First-principles data

crystal; symmetry; system; method; result
(10-10) Zn3S2Se surface; P31m, No. 157; 17.3 Å slab; MS-B86bl; ionization potential 5.87 eV
(110) post-perovskite NaCoF3 surface; -; 8.5 Å slab; PBEsol; work function φ 4.44 eV